First-principles data

With HSEsol, we obtain for CrV3P4 (Pm) (+2% biaxial strain in the (001) plane) a calculated bandgap energy of 0.00 eV.
Calculations on Cl (Pbca) with HSE06+D3(BJ) yield a calculated bandgap energy of 3.16 eV.
Calculations on NiRu$_{5}$Si$_{6}$ (C2/m) (under uniaxial strain of +2% in the [010] direction) with SCAN+rVV10 yield a calculated bandgap energy of 0.00 eV.
Calculations on ScNi2Ga7 (I4/mmm) with r²SCAN yield a calculated bandgap energy of 0.00 eV.
Calculations on cinnabar (HgS) with r2SCANh yield a calculated bandgap energy of 2.52 eV. When HgS (P3221) is measured, the band gap is 2.0 eV (hexagonal, 300 K).
Calculations on PtSnNbS$_{6}$ (R3) with optB88-vdW yield a calculated bandgap energy of 0.00 eV.
Calculations on SrYFe2O5 (P4/mmm) with PBEsol+DMFT yield a calculated bandgap energy of 0.00 eV.
With BLYP+SOC, we obtain for tetragonal Ru2FeNiAl4 (P4mm) a calculated bandgap energy of 0.00 eV.
Calculations on CuGaSnSe4 (I-4) with PBEsol yield a calculated bandgap energy of 0.32 eV. Experimentally, CuGaSnSe4 (tetragonal) has a band gap of 1.42 eV.
With rev-vdW-DF2, we obtain for Mg2CdSn3O6 (Cm) (+6.75% shear strain between [100] and [010]) a calculated bandgap energy of 1.38 eV.
With PBEsol, we obtain for NiPdGe$_{2}$ (P2$_{1}$/m) (under uniaxial strain of -1.2% in the [001] direction) a calculated bandgap energy of 0.00 eV.
With MS2, we obtain for SrCu2SiTe4 (I222) a calculated bandgap energy of 0.00 eV.
Calculations on TaAlO$_{4}$ (P1) (in the GaTaO$_{4}$ lattice) with vdW-DF-C09 yield a calculated bandgap energy of 2.88 eV.
With HSE03, we obtain for Pt$_{3}$TaSe$_{8}$ (C2/m) (under uniaxial strain of +0.8% in the [001] direction) a calculated bandgap energy of 0.00 eV.
Calculations on HgMg$_{2}$SSe$_{2}$ (Cmc2$_{1}$) with PBEsol yield a calculated bandgap energy of 1.50 eV.
With GW (G0W0@HSE06), we obtain for Mg2InVO6 (R3) a calculated bandgap energy of 3.87 eV.
With HSE06, we obtain for NbCs$_{3}$O$_{4}$ (Imm2) (biaxially strained by +1.5% in the (001) plane) a calculated bandgap energy of 4.74 eV.
Calculations on Sr$_{3}$GeH$_{2}$ (Cmcm) with PBEsol+D3(BJ) yield a calculated bandgap energy of 0.28 eV.
Calculations on VSb$_{3}$Te$_{8}$ (R-3m) with r2SCAN+rVV10 yield a calculated bandgap energy of 0.00 eV.
Calculations on Zn$_{8}$HgCdSe$_{6}$Te$_{4}$ (C2) with r²SCAN yield a calculated bandgap energy of 1.04 eV.
With HSE06, we obtain for Cu$_{2}$La$_{2}$O$_{5}$ (Pbam) (biaxially strained by +1.6% in the (100) plane) a calculated bandgap energy of 0.00 eV.
With HSE06, we obtain for Mn$_{2}$CaP$_{2}$ (I4/mmm) (magnetic moments reversed on every other (110) plane) a calculated bandgap energy of 0.00 eV.
Calculations on Co$_{4}$NbMn (F-43m) with vdW-DF2 yield a calculated bandgap energy of 0.00 eV.
With r2SCAN+rVV10, we obtain for Sn$_{2}$Te (Cmcm) a calculated bandgap energy of 0.00 eV.
Calculations on MgBeSnPbAs4 (C2) with rev-vdW-DF2 (remark: doubtful: the gap is so narrow that the bands may be crossed or inverted) yield a calculated bandgap energy of 0.06 eV.
With HSE06, we obtain for rhombohedral Na3ScCl6 (R3) a calculated bandgap energy of 5.78 eV.
Calculations on Zr3RhFe2Al3 (P-62m) with optPBE-vdW yield a calculated bandgap energy of 0.00 eV.
Calculations on Ga$_{2}$In$_{2}$YP$_{5}$ (Immm) with HSE06 yield a calculated bandgap energy of 0.00 eV.
Calculations on SnGeSSe (P2$_{1}$/m) (+2% biaxial strain parallel to (001), zero out-of-plane strain) with r2SCAN+rVV10 yield a calculated bandgap energy of 1.27 eV.
With r²SCAN, we obtain for YAu2Cu3O6 (C2/m) a calculated bandgap energy of 0.65 eV.
With PBEsol, we obtain for GeAs$_{2}$S$_{2}$Te$_{2}$ (Pmm2) a calculated bandgap energy of 0.00 eV.
Calculations on PbAlZn$_{4}$Y$_{4}$ (P4/m) (biaxially strained by -2.4% in the (100) plane) with LDA yield a calculated bandgap energy of 0.00 eV.